DFT results

At the r²SCAN+rVV10 level, GaAlSnOx glass (Ga:Al:Sn = 65:29:6) (remark: a learned potential made the glass; this method failed its lab check; its conductivities tend to be low) shows a diffuson thermal conductivity (Allen-Feldman) at 300 K of 0.971 W/m·K and a 300 K thermal diffusivity of 0.375 mm²/s.